DFT results

PBEsol gives Bi1 Ga1 In3 Sn3 (space group Pmm2) a crystal density of 7.925 g/cm^3, a mean nearest-neighbour (NN) spacing of 3.132 Å, a lattice constant a of 4.085 Å, a lattice parameter b of 5.104 Å, a lattice parameter c of 9.839 Å and an average distance from In to its 12 nearest neighbors of 3.345 Å.
PBEsol predicts that Be3 C4 Mg1 N8 (space group I222) has a volume of 10 Å3/atom.
r2SCAN predicts that a (100)-oriented film of Rh2 V1 (approx. thickness 10 Å, Cu instead of the outermost Rh) has a WF of 4.6 eV.
r2SCAN+rVV10 predicts that a 2D form of S1 Se2 Sn1 Te3 W2 has a WF of 4.8 eV.
HSE06 predicts that the point defect v_As× (site 2 of 5) in Al2 As5 Ga6 P3 (space group Pm) (32-atom supercell) has a calculated widest gap in the density of states around EF of 0.700 eV and a calculated highest occupied to lowest unoccupied eigenvalue gap of 0.000 eV.
LDA gives Mg15Sc (space group P-6m2) a density of states within about 0.4 eV of the Fermi energy of 0.511 states/eV per atom.
PBEsol gives S3 Se3 Te1 Zn7 (space group Cm) a volume of 22 Å3/atom.
r2SCAN predicts that the Cu1 In2 Ni1 Pd1 (11-20) surface (space group P3m1) (film 6.4 angstroms in thickness) has a density of states within about 0.2 eV of the Fermi energy of 0.569 states/eV per atom.
HSEsol predicts that Ge2 W1 (space group I4/mmm) has a density of states within about 0.2 eV of the Fermi energy of 0.119 states/eV per atom.
r2SCAN gives the As1 La1 Rh2 Sb1 (100) surface (space group P4/nmm) (film 8.8 angstroms in thickness) a mean nearest-neighbour (NN) spacing of 2.616 Å, a separation of the film's two opposite outermost atomic planes of 7.087 Å and a shortest interatomic contact of 2.377 Å.
PBEsol+DMFT predicts that the point defect v_C× in kappa-carbide Co₃AlC (35-atom supercell) has a maximum dynamically screened moment of a d shell in the paramagnetic state of 0.300 μ_B and a largest instantaneous d-shell moment m_inst of 1.451 μ_B.
PBEsol predicts that the (11-20) surface of Sc2SbS (space group R3m) (9.3 Å film) has a density of states within about 0.2 eV of the Fermi energy of 0.445 states/eV per atom.
HSE06 predicts that the O6 Sr2 Ti1 Zr1 (100) surface (space group I4/m) (film 5.6 angstroms in thickness) has a calculated band gap of 5.1 eV.
MS2 gives the point defect H_O (site 3 of 3) in beta-SeO₂ (1 out of 16) (remark: doubtful: it includes the strain energy of another functional's geometry) a substitution energy E_sub of 2.3 eV.
r2SCAN gives Au substituting for Mo in A15 Mo3Sn (space group Pm-3n) (1 in 24) a substitution energy E_sub of 1.9 eV.
r2SCAN gives ADP (H₆PNO₄) (space group I-42d) a lattice constant a of 7.345 Å and a lattice parameter c of 7.614 Å. In experiments on it, a = 7.51 Å (tetragonal, point group -42m, single crystal).
r2SCAN predicts that the Cl6 Sr1 Th1 (10-10) surface (space group R-3) (film 9.8 angstroms in thickness) has an electron affinity χ of 4.0 eV.
TM gives the point defect v_Pt× (12-fold site) in Al1 Pt5 Si1 (space group P4/mmm) (28-atom supercell) a density of states within about 0.4 eV of the Fermi energy of 0.401 states/eV per atom.
LDA gives the Ir1 Mg1 P1 (100) surface (space group Pnma) (film 12.7 angstroms in thickness) a WF of 4.5 eV.
HISS predicts that the Ag1 S2 Sb1 (100) surface (space group Pnma) (film 12.4 angstroms in thickness) has an electron affinity χ of 4.8 eV.
r2SCAN gives the point defect Mg_Pd× in Ga1 Mg1 Pd2 (space group P4/mmm) (32-atom supercell) an average outward displacement of the defect's nearest neighbors of 0.026 Å and a maximum host-atom displacement of 0.106 Å.
LDA predicts that a 2D form of Ni1 O2 (space group R-3m) (1 monolayer) has an electron affinity χ of 7.1 eV.
PBEsol gives a neutral In vacancy (site 1 of 3) in Pd6CuIn5 (space group C2/m) (24-atom cell, from the pure elements) (remark: doubtful) an E_form of 1.9 eV.
r2SCAN0 predicts that the point defect Fe_Ti in O7 Ti2 V2 (space group C2/m) (1 out of 6) (remark: doubtful: the run may have ended in a false, metastable or unconverged electronic or spin state) has a calculated widest gap in the density of states around EF of 1.445 eV, a calculated highest occupied to lowest unoccupied eigenvalue gap of 1.445 eV, a total spin magnetic moment of the cell of 14 μ_B and a maximum atom-resolved spin moment of 3.181 μ_B.